Computed values

## MoCoNi2Si5 (100) in No. 119, d_slab = 7.5 Å
vdW-DF2 results
remark: doubtful: it includes the strain energy of another functional's geometry
surface formation energy: 1.10 J m-2

## Y2IrSi in Amm2, (010) surface, 8.3 Å film
HSE12 results
remark: doubtful: it includes the strain energy of another functional's geometry
surface formation energy: 1.37 J m-2

## Mg3IrAu2 (110) in No. 123, d_slab = 4.4 Å
PET-OMat-S (machine-learned potential) results
surface formation energy: 1.03 J m-2

## Ti3Ir2Pt (101) in No. 123, d_slab = 11.1 Å
hybrid DFT (HSE06) results
remark: doubtful: it includes the strain energy of another functional's geometry
surface formation energy: 2.36 J m-2

## V2Mo13 (110) in No. 2, d_slab = 8.3 Å
r²SCAN+SOC results
remark: doubtful: it includes the strain energy of another functional's geometry
surface formation energy: 3.50 J m-2

## AgZnInSe3 in Cm, (010) surface, 4.1 Å film
SevenNet-0 (machine-learned potential) results
surface formation energy: 0.19 J m-2

## Ga3Al2N2P3 in I-4m2, (100) surface, 7.2 Å film
DFT (r2SCAN) results
remark: doubtful: the cells may differ in a second way, such as a distortion that only some of them made, so their differences needn't come from the stated change
surface formation energy: 0.88 J m-2

## Fe5Co3 (100) in No. 139, d_slab = 9.9 Å
PET-OMat-S (machine-learned potential) results
surface formation energy: 2.41 J m-2

## YNbO4 (010) in No. 13, d_slab = 10.8 Å
BEEF-vdW results
remark: doubtful: it includes the strain energy of another functional's geometry
surface formation energy: 1.19 J m-2

## HfNi2Ga in Fm-3m, (110) surface, 8.5 Å film
hybrid DFT (HSE06) results
remark: doubtful: it includes the strain energy of another functional's geometry
surface formation energy: 1.77 J m-2

## Sr2ScO3F (100) in No. 129, d_slab = 6.0 Å
hybrid DFT (HSE06) results
surface formation energy: 0.86 J m-2

## LaNiAu2 in Cmcm, (001) surface, 15.0 Å film
vdW-DF-C09 results
remark: doubtful: it includes the strain energy of another functional's geometry
surface formation energy: 1.82 J m-2

## BaRu2Ge2 (100) in No. 70, d_slab = 9.5 Å
DFT (PBEsol) results
surface formation energy: 1.43 J m-2

## NbAuAl (100) in No. 107, d_slab = 8.9 Å
r²SCAN+SOC results
surface formation energy: 1.96 J m-2

## MgZr3Co2 (110) in No. 123, d_slab = 4.3 Å
EAM (force field) results
surface formation energy: 1.75 J m-2

## SrIr4Ga2Ge4 in I-42m, (001) surface, 4.5 Å film
hybrid DFT (HSE06) results
remark: doubtful: it includes the strain energy of another functional's geometry
surface formation energy: 1.76 J m-2

## Mg2Ag3In (10-10) in No. 164, d_slab = 16.2 Å
rVV10 results
remark: doubtful: it includes the strain energy of another functional's geometry
surface formation energy: 0.98 J m-2

## ZrInSeS in R3m, (11-20) surface, 3.6 Å film
r²SCAN+SOC results
surface formation energy: 0.49 J m-2

## MgNi2P2 (100) in No. 139, d_slab = 5.7 Å
MACE-MPA-0 (machine-learned potential) results
surface formation energy: 0.88 J m-2

## Mn2Pd3 (101) in No. 139, d_slab = 9.0 Å
r²SCAN+rVV10 results
remark: not the ground state
surface formation energy: 2.02 J m-2

## HfRuCoAl (110) in No. 216, d_slab = 6.5 Å
hybrid DFT (HSE06) results
remark: doubtful: it includes the strain energy of another functional's geometry
surface formation energy: 2.71 J m-2

## Y2Rh2Zn in C2/c, (010) surface, 5.3 Å film
r²SCAN+SOC results
remark: doubtful: it includes the strain energy of another functional's geometry
surface formation energy: 1.40 J m-2

## ZrNbN (110) in No. 129, d_slab = 9.3 Å
r²SCAN+rVV10 results
surface formation energy: 2.13 J m-2

## BaCu2Sb2Se6 (010) in No. 2, d_slab = 6.8 Å
DFT-LDA results
remark: doubtful: it includes the strain energy of another functional's geometry
surface formation energy: 0.16 J m-2